Calculated properties

When the chalcopyrite lithium aluminum telluride(110) surface (film 20.2 angstroms in thickness) is calculated with HSE06, the mean nearest-neighbour distance is 2.631 angstrom, the slab thickness between the outermost nuclei is 18.81 angstrom and the minimum atomic pair distance r_min is 2.466 angstrom.

We ran r2SCAN on substitutional C on the P site in Al₆PAsSb₄ (P1, triclinic) (1-in-4 replacement) and found that its a is 4.160 angstrom, its unit-cell parameter b is 8.403 angstrom, its lattice constant c is 9.398 angstrom, its ⟨d_NN⟩ (dopant site, 4-fold coordination) is 2.028 angstrom and its ΔV_atom/V_atom is -2.333 %.

When a neutral Bi vacancy (site 3 of 4) in SrLa2Bi9 (P4/mmm) (24-atom cell, from the pure elements) is calculated with r2SCAN, the formation enthalpy is 0.50 eV.

We ran PBEsol on a slab model of the (100) surface of CaIrP (with a thickness of about 8 Å, orientation given in the ordered crystal's own axes) and found that its electron work function is 3.34 eV.

We ran MACE-MPA-0 (machine-learned potential) on Mg4Zr3TiO12 (P-1) and found that its K_0 is 166 GPa.

When Sc₃Ru₂Pt (P4/mmm, tetragonal) is calculated with PBEsol (remark: without LO-TO splitting), the highest phonon wavenumber at q = 0 (without LO–TO splitting) is 325 cm^-1.

When Hg4PoTe3 (Pm-3m) is calculated with PET-MAD-S 1.6 (machine-learned potential), the K_0 is 51 GPa.

When Pt substituting for Au in Sr4AuZn3 (Pmm2) (1 in 4) is calculated with r2SCAN, the DOS within ~0.4 eV of E_F is 0.722 states/eV per atom.

When substitutional Te on the As site (next to 1 Al and 3 Ga) in Ga₃Al₂As₃Sb₂ (Cm, monoclinic) (1-in-9 replacement) is calculated with PBEsol (remark: doubtful), the substitutional energy is 0.78 eV.

When a slab model of the (001) surface of RhAsTe (approximately 12 Å thick) is calculated with LDA (remark: doubtful: the gap is so narrow that the bands may be crossed or inverted), the calculated VBM–CBM gap is 0.09 eV.

When CuAu-I-type NiMn is calculated with r2SCAN+rVV10, the DOS within ~0.4 eV of E_F is 0.501 states/eV per atom, the spin polarisation near the Fermi level is -38.47 %, the largest atomic spin magnetic moment is 3.845 Bohr magnetons and the orbital contribution to the magnetic moment of the most magnetic element is 0.007 Bohr magnetons.

We ran PBEsol on substitutional Tl on the In site (site 3 of 4) in PtIn₅ (C2/m, monoclinic) (1-in-20 replacement) and found that its a is 9.925 angstrom, its unit-cell parameter b is 9.991 angstrom, its lattice constant c is 7.407 angstrom, its ⟨d_NN⟩ (dopant site, 9-fold coordination) is 3.129 angstrom and its ΔV_atom/V_atom is 0.598 %.

We ran r2SCAN on Ag₂HgGeS₄ (I-42m, tetragonal) and found that its a is 5.631 angstrom and its lattice constant c is 11.68 angstrom.

We ran PBEsol on KGaSe₂ (C2/c, monoclinic) (remark: doubtful) and found that its electron effective mass is 0.24 m₀.

When Hf₃CoPt₂Ge₃ (Amm2, orthorhombic) is calculated with r2SCAN, the mean interatomic distance between cobalt and its 12 nearest neighbouring atoms is 2.798 angstrom.

We ran HSE06 on the LaAgF₄(101) surface (P4/mmm, tetragonal) (film 13.2 angstroms in thickness) and found that its calculated lowest direct band-gap energy E_dir is 4.907 eV.